DFT results

compound, symmetry, system, theory, result
monoclinic La₃WO₇ (001) surface, P2₁/m, "terminated by half a plane of O, with O beneath, from the bulk band edges", HSE06, ionization energy 3.59 eV
β-Ga2O3, C2/m, Ge on Ga's site next to Sn on Ga's site, r²SCAN, binding energy (positive if they attract) (Ge_Ga(+1) + Sn_Ga(+1) → Ge_Ga–Sn_Ga(+2)) -0.37 eV